DFT results

Ti4Ni2As3 in Amm2, #38, j: 0.0, double counting: fixed, bands: pbesol, kelvin: 600; PBEsol+DMFT at 600 K with J = 0 eV and a fixed double counting, paramagnetic; paramagnetic DMFT band gap: 0.0 eV; DMFT mass renormalization: 1.22; electronic specific heat coefficient γ per formula unit from dynamical mean-field theory: 16.0 mJ/(mol K²); maximum persistent local magnetic moment along one axis in the paramagnetic state (DMFT): 0.11 μ_B; largest DMFT instantaneous local moment m_inst along the spin quantisation axis: 1.503 μ_B
ZrNiZn4 in Cmcm, #63, double counting: fixed, bands: pbesol, kelvin: 600; PBEsol+DMFT at 600 K with a fixed double counting, paramagnetic; paramagnetic DMFT band gap: 0.0 eV; DMFT mass renormalization: 1.10; electronic specific heat coefficient γ per formula unit from dynamical mean-field theory: 7.2 mJ/(mol K²); maximum persistent local magnetic moment along one axis in the paramagnetic state (DMFT): 0.04 μ_B; largest DMFT instantaneous local moment m_inst along the spin quantisation axis: 0.92 μ_B
Y2Co3P4 in P-4m2, #115; r2SCAN+DMFT at 600 K with a fixed double counting, paramagnetic; paramagnetic DMFT band gap: 0.0 eV; DMFT mass renormalization: 1.49; electronic specific heat coefficient γ per formula unit from dynamical mean-field theory: 26.0 mJ/(mol K²); largest DMFT instantaneous local moment m_inst along the spin quantisation axis: 1.35 μ_B; maximum persistent local magnetic moment along one axis in the paramagnetic state (DMFT): 0.31 μ_B
CuZrTiS4 in Imma, #74; PBEsol+DMFT at 600 K with a fixed double counting, paramagnetic; paramagnetic DMFT band gap: 0.0 eV; DMFT mass renormalization: 1.34; electronic specific heat coefficient γ per formula unit from dynamical mean-field theory: 13.4 mJ/(mol K²); largest DMFT instantaneous local moment m_inst along the spin quantisation axis: 1.53 μ_B; maximum persistent local magnetic moment along one axis in the paramagnetic state (DMFT): 0.40 μ_B
Zr2MnFe3 in R-3m; PBEsol+DMFT at 600 K with a fixed double counting, paramagnetic; paramagnetic DMFT band gap: 0.0 eV; DMFT mass renormalization: 2.48; electronic specific heat coefficient γ per formula unit from dynamical mean-field theory: 59.9 mJ/(mol K²); largest DMFT instantaneous local moment m_inst along the spin quantisation axis: 2.65 μ_B; maximum persistent local magnetic moment along one axis in the paramagnetic state (DMFT): 1.77 μ_B
Zr8Co2N in C2/m; PBEsol+DMFT at 600 K with a fixed double counting, paramagnetic; paramagnetic DMFT band gap: 0.0 eV; DMFT mass renormalization: 1.05; electronic specific heat coefficient γ per formula unit from dynamical mean-field theory: 29.4 mJ/(mol K²); largest DMFT instantaneous local moment m_inst along the spin quantisation axis: 1.43 μ_B; maximum persistent local magnetic moment along one axis in the paramagnetic state (DMFT): 0.11 μ_B
Ag2Nb3TeS6 in Amm2, #38; PBEsol+DMFT at 600 K with a fixed double counting, paramagnetic; paramagnetic DMFT band gap: 0.0 eV; DMFT mass renormalization: 1.10; electronic specific heat coefficient γ per formula unit from dynamical mean-field theory: 10.7 mJ/(mol K²); DMFT local moment μ_loc (instantaneous): 1.677 μ_B; local magnetic moment at long times in dynamical mean-field theory: 0.13 μ_B
Ti5TaOs4 in P4/mmm, #123; r2SCAN+DMFT at 600 K with a fixed double counting, paramagnetic; paramagnetic DMFT band gap: 0.0 eV; DMFT mass renormalization: 1.06; electronic specific heat coefficient γ per formula unit from dynamical mean-field theory: 10.2 mJ/(mol K²); DMFT local moment μ_loc (instantaneous): 1.559 μ_B; local magnetic moment at long times in dynamical mean-field theory: 0.05 μ_B
HfTiAs in Pnma; r2SCAN+DMFT at 600 K with a fixed double counting, paramagnetic; paramagnetic DMFT band gap: 0.0 eV; DMFT mass renormalization: 1.20; electronic specific heat coefficient γ per formula unit from dynamical mean-field theory: 6.2 mJ/(mol K²); largest DMFT instantaneous local moment m_inst along the spin quantisation axis: 1.61 μ_B; maximum persistent local magnetic moment along one axis in the paramagnetic state (DMFT): 0.20 μ_B
HfNb2C3 in P-3m1, #164; PBEsol+DMFT at 600 K with a fixed double counting, paramagnetic; paramagnetic DMFT band gap: 0.0 eV; DMFT mass renormalization: 1.04; electronic specific heat coefficient γ per formula unit from dynamical mean-field theory: 4.1 mJ/(mol K²); DMFT local moment μ_loc (instantaneous): 1.653 μ_B; local magnetic moment at long times in dynamical mean-field theory: 0.07 μ_B
ScZrFe4 in F-43m, #216, j: 1.0, double counting: fixed, bands: r2scan, kelvin: 600; r2SCAN+DMFT at 600 K with J = 1 eV and a fixed double counting, paramagnetic; paramagnetic DMFT band gap: 0.0 eV; maximum persistent local magnetic moment along one axis in the paramagnetic state (DMFT): 1.15 μ_B; largest DMFT instantaneous local moment m_inst along the spin quantisation axis: 2.15 μ_B
Ti6CN in P-31c, #163; r2SCAN+DMFT at 600 K with a fixed double counting, paramagnetic; paramagnetic DMFT band gap: 0.0 eV; DMFT mass renormalization: 1.17; electronic specific heat coefficient γ per formula unit from dynamical mean-field theory: 17.3 mJ/(mol K²); largest DMFT instantaneous local moment m_inst along the spin quantisation axis: 1.58 μ_B; maximum persistent local magnetic moment along one axis in the paramagnetic state (DMFT): 0.10 μ_B
Ce2Mn3Cu9As7 in P-6, #174; PBEsol+DMFT at 600 K with a fixed double counting and no 4f levels on trivalent Ce, paramagnetic; paramagnetic DMFT band gap: 0.0 eV; largest DMFT instantaneous local moment m_inst along the spin quantisation axis: 3.91 μ_B; maximum persistent local magnetic moment along one axis in the paramagnetic state (DMFT): 3.81 μ_B
Fe2B7 in Pbam, #55; PBEsol+DMFT at 600 K with a fixed double counting, paramagnetic; paramagnetic DMFT band gap: 0.0 eV; DMFT mass renormalization: 1.52; electronic specific heat coefficient γ per formula unit from dynamical mean-field theory: 18.7 mJ/(mol K²); largest DMFT instantaneous local moment m_inst along the spin quantisation axis: 1.74 μ_B; maximum persistent local magnetic moment along one axis in the paramagnetic state (DMFT): 0.40 μ_B
Mn2Be3B2 in Cmmm, #65; PBEsol+DMFT at 600 K with a fixed double counting, paramagnetic; paramagnetic DMFT band gap: 0.0 eV; DMFT mass renormalization: 1.47; electronic specific heat coefficient γ per formula unit from dynamical mean-field theory: 12.6 mJ/(mol K²); largest DMFT instantaneous local moment m_inst along the spin quantisation axis: 1.88 μ_B; local magnetic moment at long times in dynamical mean-field theory: 0.40 μ_B
Mn2CoGe in I-4m2; PBEsol+DMFT at 600 K with a fixed double counting, paramagnetic; paramagnetic DMFT band gap: 0.0 eV; largest DMFT instantaneous local moment m_inst along the spin quantisation axis: 3.21 μ_B; maximum persistent local magnetic moment along one axis in the paramagnetic state (DMFT): 2.90 μ_B